Calculated properties

Compound, Symmetry, Method, Density of states within about 0.4 eV of the Fermi level [states/eV per atom]
Au2Ni2SnBi, Cmcm, DFT (PBEsol), 0.699